At the PET-MAD-S 1.6 (machine-learned potential) level, C3 Ge1 Si3 Sn1 (Cm, monoclinic) (remark: doubtful: the cell and its end members may not have kept one structure) shows a ΔE_mix vs. Cm SnSi3Ge4 and Cm SnSi3C4 of -234.7 meV atom⁻¹.